Computed values

formula  case  method  remark  mean ICOHP per Br-Al bond, added Br with 1 Al neighbors [eV]  average covalent bond order ICOBI between Br and Al for newly added Br bonded to 1 Al
(11̄02) surface of α-Al₂O₃ with 4.1 HBr per nm² adsorbed on the clean surface  1.22 nm² cell  r²SCAN+rVV10  from a provisional projection  -5.80  0.71